First-principles data

Task: estimate the r²SCAN result for a bismuth atom occupying a carbon lattice site in hexagonal CMo (P-6m2).
Answer: Bi Bader charge -0.03 e, Bi site moment, m(Bi) 0 Bohr magnetons, relaxation volume 21.9 Å^3, nearest Bi–Mo separation 2.45 Å and nearest Bi–C separation 2.85 Å

Task: estimate the r2SCAN+rVV10 result for individual Bi atom on a free-standing 1H-MoSe2 monolayer in which O occupies one Se site of the upper Se plane (as adsorbed, bottom-side approach).
Answer: net Bader charge of Bi 0.11 e, Bi magnetic moment (Hirshfeld) 2.58 Bohr magnetons, spin moment of the whole cell (N↑ − N↓) 3 Bohr magnetons and closest Bi–Se distance 3.55 Å

Task: estimate the r²SCAN result for bismuth diffusion via vacancies in tetragonal Al3Ru2 (I4/mmm) (Bi substituting for Ru together with an Ru vacancy as the initial state, whose lowest-energy solute-vacancy complex places Bi on an Al site).
Answer: q_Bader(Bi) at the transition state -0.74 e, magnetic moment of Bi at the transition state 0 Bohr magnetons, transition-state relaxation volume 20.9 Å^3, shortest Bi-Al interatomic distance at the saddle point 2.79 Å and shortest Bi-Ru interatomic distance at the saddle point 2.95 Å

Q: What does r²SCAN give for bismuth diffusion via vacancies in tetragonal AlN2Ti (I41/amd) (ordered alloy, substitutional on the N site, paired with a N vacancy)?
A: The q_Bader(Bi) at the transition state is -1.41 e, the magnetic moment of Bi at the transition state is 0 Bohr magnetons, the transition-state relaxation volume is 34.4 Å^3, the shortest Bi-Al interatomic distance at the saddle point is 2.38 Å, the shortest Bi-Ti interatomic distance at the saddle point is 2.38 Å and the shortest Bi-N interatomic distance at the saddle point is 2.74 Å.

Task: estimate the r²SCAN result for migration of the bismuth interstitial in cubic NW (Pm-3m).
Answer: q_Bader(Bi) at the transition state 0.74 e, magnetic moment of Bi at the transition state 0 Bohr magnetons, transition-state relaxation volume 21.9 Å^3, shortest Bi-N interatomic distance at the saddle point 2.21 Å and shortest Bi-W interatomic distance at the saddle point 2.68 Å